Crystal & Space group & Theory & Remark & E$_{form}$ [eV atom⁻¹] \\
\hline
Mg2Sc2Li & I4/mmm & PET-OMat-S (machine-learned potential) & - & 0.1 \\
MnFePb$_{2}$ & P4/mmm, No. 123 & DFT (LDA) & doubtful: it includes the strain energy of another functional's geometry & 0.8 \\
Ga$_{3}$Sn$_{5}$ & Pmmm, No. 47 & PBEsol+D3(BJ) & doubtful: it includes the strain energy of another functional's geometry & 0.0 \\
CrMn$_{2}$I$_{6}$ & C2/m, No. 12 & r2SCAN+rVV10 & - & -1.0 \\
PbCdSTe & R3m, No. 160 & AM05 & doubtful: it includes the strain energy of another functional's geometry & -0.4 \\
MoCu3RuNi3 & Amm2 & DFT-PBEsol & - & 0.2 \\
GaAlB$_{2}$P$_{4}$ & P3m1, No. 156 & DFT-r2SCAN & - & -0.3 \\
HfVSb & I4/mmm, No. 139 & MS0 & - & -0.5 \\
Mg2Pt9Ru & P4/mmm & DFT-HSE06 & - & -0.4 \\
C4H6N6Se3 & C2/c & PBEsol+D3(BJ) & doubtful: it includes the strain energy of another functional's geometry & -0.1 \\
SrAgSn & P-6m2, No. 187 & r2SCAN+D3(BJ)-ATM & - & -0.6 \\
TiTe$_{5}$ & Cmmm, No. 65 & MACE-MPA-0 (machine-learned potential) & - & -0.3 \\
Cr$_{3}$Au & Pm-3n, No. 223 & PET-OMat-S (machine-learned potential) & - & 0.3 \\
MgScBi & P4/nmm, No. 129 & SG4 & - & -0.4 \\
Cd$_{3}$InTa$_{2}$Pd$_{18}$ & I4mm, No. 107 & DFT-HSE06 & - & -0.6 \\
TiPd$_{2}$NiGe$_{2}$ & P-4m2, No. 115 & DFT-PBEsol & - & -0.4 \\
Cd5ZnSSe5 & P3m1 & TM & doubtful: it includes the strain energy of another functional's geometry & -0.5 \\
CdCuTiSe$_{4}$ & I-4, No. 82 & DFT-r2SCAN & - & -0.6 \\
MgPt5Al4 & P4/mmm & r2SCAN-L & - & -0.9 \\
LiNbSe$_{3}$ & R-3, No. 148 & DFT-PBEsol & - & -0.8 \\
MgAlInPbO$_{6}$ & R3, No. 146 & MACE-MPA-0 (machine-learned potential) & - & -2.0 \\
Ba$_{2}$Mg$_{2}$PBiO & Cm, No. 8 & SevenNet-0 (machine-learned potential) & - & -1.4 \\
tetrabromomethane & Fdd2, No. 43 & DFT (LDA) & doubtful: it includes the strain energy of another functional's geometry & 0.0 \\
Sc$_{8}$AsP$_{5}$Te$_{2}$ & Immm, No. 71 & r2SCAN+SOC & doubtful: it includes the strain energy of another functional's geometry & -1.6 \\